Calculated properties

Task: estimate the r2SCAN+rVV10 with HSE06 band edges result for Sᵢ in Cd₂SSe (P-4m2, No. 115).
Answer: FWHM at 300 K of the luminescence from electron capture by a centre of charge +1 0.37 eV

Task: estimate the HSE06 result for Ag_Hf in HfO₂ (hafnium oxide) (Pca2₁, No. 29).
Answer: FWHM at 300 K of the luminescence from electron capture by a centre of charge -2 0.68 eV

Q: What does r2SCAN with HSE06 band edges give for F on O's site in Ba2CaUO6 (C2/m) (site 4i at 0.27 0 0.19)?
A: The PL FWHM (300 K, hole capture, initial charge 0) is 0.63 eV.

Q: What does r2SCAN+rVV10 with HSE06 band edges give for Zn_Tm in CsSe₃TmZn (Cmcm, No. 63)?
A: The FWHM at 300 K of the luminescence from electron capture by a centre of charge 0 is 0.49 eV.